Simulation summary

Co₃TiZn₂ (space group Cmmm) by r2SCAN meta-GGA -> (ρλ)_max (worst transport axis) 66.2 ×10⁻¹⁶ Ω m²
C₁₃H₂₁Cl₂Ir (space group P-1) by r²SCAN+rVV10 -> calculated smallest same-k valence-to-conduction gap with SOC 2.63 eV
La₄NiSn₃ (space group Pmm2) by r2SCAN meta-GGA -> closest Ni–Sn contact distance 2.72 Å, minimum Sn–Sn interatomic distance 3.03 Å, closest La–Ni contact distance 3.15 Å, closest La–Sn contact distance 3.23 Å
Ca2NiIr3Sn4 (space group P-4m2) by r2SCAN meta-GGA -> magnetization M 0.05 μ_B/atom